Simulation summary

| compound | case | functional | remark | Ga 2p3/2 relative binding energy (substrate line set to zero) [eV] |
|---|---|---|---|---|
| bare a-InGaZnO₄ | surface Ga atom (bonded to 4 O, and to C of the adsorbate; 1.6 Å below the adsorbate-free surface's top heavy atom) beside intact adsorbed (3-dimethylaminopropyl)dimethylindium, adsorbate coverage of 0.86 per nm² | PBEsol ΔSCF on r2SCAN+rVV10 geometries | its lab check passed, but had no case like this; one small patch, and a learned potential made the glass; partly dissociated, with a bond stretched by over 18%; at best metastable, as a reacted form is lower | -0.45 |